Compound & System & Functional & Remark & Adsorption energy (negative if bound) [eV] \\
\hline
CH$_2$ adsorbed on silicon (100)-(2×1) terminated with one Cl per dimer atom & coverage 0.85 per nm², intact & RPBE-D3//r2SCAN+rVV10 & not checked against measurements; distant slab atoms move, so it may depend on the cell's size; at best metastable, as a reacted form is lower in r2SCAN+rVV10 & -1.69 \\
H$_2$O/IrO$_2$(110), clean surface & coverage 0.83 per nm², intact & r2SCAN+rVV10 & this method missed its lab check; the thin slab distorts & -1.93 \\